Ti₆PdAu (Pm-3, No. 200) / GGA-PBEsol / mean linear thermal expansion at 300 K in the full quasi-harmonic approximation by PBEsol: 9.9 10⁻⁶/K / share of the positive part of the expansion at 300 K that modes with a negative Grüneisen parameter cancel, by PBEsol: 0.00 %